DFT results

formula & system & method & remark & log10 θ_mol,eq (fractional, non-reactive) at 250 °C \\
\hline
amorphous SiO2 surface with an OH density of 4.1 nm⁻² & (cyclopentadienyl)tris(dimethylamido)hafnium adsorbed on a full inhibitor layer of 1,2,4-triazole (bound by triazole + OH* → C2H2N3* + H2O; 3.4 per nm²), surface cell area 1.45 nm², p = 10 Pa & transition-state theory on HSE06-D3(BJ)//r2SCAN+rVV10 & not checked against measurements; one patch of a glass that a learned potential made; the slab has a lower form; with estimated vibrations & -7.5 \\